{"formula": "alpha-quartz SiO2", "case": "B dopant on a Si site next to a H interstitial", "xc": "DFT-HSE06", "E_bind (energy cost of separating the pair) for B_{Si}^{0} + H_{i}^{+} -> (B_{Si}–H_{i})^{+} [eV]": 0.50, "E_bind (energy cost of separating the pair) for B_{Si}^{-} + H_{i}^{+} -> (B_{Si}–H_{i})^{0} [eV]": 2.28}
{"formula": "InGaZnO4", "sg": "P2/m", "case": "W dopant on an In site next to Zn on the Ga site, alloy in an ordered configuration", "xc": "PBE0", "E_bind (energy cost of separating the pair) for W_{In}^{2+} + Zn_{Ga}^{-} -> (W_{In}–Zn_{Ga})^{+} [eV]": 0.63, "E_bind (energy cost of separating the pair) for W_{In}^{+} + Zn_{Ga}^{-} -> (W_{In}–Zn_{Ga})^{0} [eV]": 0.32}